DFT results

A (201)-oriented surface of ScZr₂Sb (space group P4₂/mmc, #131) was studied in GGA-PBEsol, where its surface energy equals 1.46 J/m².

The (310) surface of BaPd4Bi12 (space group Im-3) (slab: large) was studied in the study of adsorption in BEEF-vdW (on RPBE's structures), where its spread of the adsorption energy of H over BEEF-vdW's ensemble equals 0.08 eV.

Within r2SCANh, Zn12GeSi5O24 (space group P1) is found to have a calculated band gap of 4.33 eV.

In₅P₃Te₃ (space group Cm, #8) was studied in HSE, where its calculated least direct gap equals 1.03 eV and its calculated band gap with spin-orbit coupling equals 0.92 eV.

ilmenite-type ZnSnO₃ (space group R-3, #148) was studied in HSE, where its mass that the first step gives off as O2 equals 13.8 %.

Within r²SCAN, Li₃SbO₄ (space group P2/c, #13) is found to have a shear modulus of 64 GPa and a Young's modulus of 158 GPa.

chalcopyrite CuBSe₂ was studied in r2SCAN+rVV10, where its density equals 5.77 g/cm³, its energy above competing phases equals 33 meV/atom and its cohesive energy equals 4.15 eV/atom.

Ba₂CdSe₃ (space group Pnma, #62) was studied in r²SCAN, where its density equals 5.45 g/cm³, its energy above competing phases equals -16 meV/atom and its cohesive energy equals 3.98 eV/atom.

Within r²SCAN, NaSmTiO₄ (space group P4/nmm, #129) (remark: 4f moments left out) is found to have a net magnetic moment of 0.00 μB per atom.

A dilute W solute in Ti6CN2 (space group P42/mnm) was studied in r²SCAN, where its heat of solution of W equals 1.09 eV, its heat of solution of W at saturation equals 1.17 eV and its change of volume by one atom of W equals -1.1 Å³.

Mg₃Ni₄Si₄ (space group Immm, #71) was studied in r²SCAN, where its bulk modulus equals 130 GPa.

ScZn₈In₇P₈S₈ (space group R3m, #160) was studied in B3LYP, where its net magnetic moment equals 0.00 μB per atom.

HfReMn (space group Amm2, #38) was studied in r²SCAN, where its shear modulus equals 89 GPa and its Young's modulus equals 228 GPa.

A (101)-oriented surface of Gd₂Ni₂O₅ (space group Ima2, #46) was studied in r2SCAN+U (remark: perhaps lowered by a distortion), where its surface energy equals 1.12 J/m².

Cs₂MnCl₆ (space group Fm-3m, #225) was studied in r2SCAN+U+rVV10, where its formation energy equals -1.71 eV per atom.

Within r²SCAN, a (10-10)-oriented surface of Mg₂IrAl₃ (space group P6₃/mmc, #194) is found to have a surface energy of 0.97 J/m².

Zr2Fe12P7 (space group P-6) was studied in r²SCAN, where its density equals 7.21 g/cm³, its energy above competing phases equals 9 meV/atom, its cohesive energy equals 4.89 eV/atom and its states at Fermi level equals 0.26 per eV per atom.

Within r²SCAN, a neutral Rh-site vacancy (V_Rh) in ScRhGe (space group Pnma, #62) (under rhodium-rich conditions) is found to have a formation energy of 2.62 eV.

Sr₂BeSi₂O₇ (space group P-42₁m, #113) was studied in r²SCAN, where its calculated band gap equals 5.71 eV.

CdGaON (space group Pca2₁, #29) was studied in r²SCAN, where its bulk modulus equals 148 GPa.

Within r2SCAN+rVV10, VNi6Al (space group P4/mmm) is found to have a density of 8.30 g/cm³, an energy above competing phases of -10 meV/atom, a cohesive energy of 5.10 eV/atom and a states at Fermi level of 0.15 per eV per atom.

ZnSbO₃ (space group R3, #146) was studied in DD-RSH-CAM with spin-orbit coupling, where its calculated band gap equals 2.92 eV.

Within r2SCAN+rVV10, Bi₂SnSe₄ (space group R-3m, #166) is found to have a shear modulus of 23 GPa and a Young's modulus of 56 GPa.

A (10-10)-oriented surface of ZnTi₃N₂ (space group P6₃/mmc, #194) was studied in RPBE, where its adsorption energy of O by RPBE equals -2.311 eV.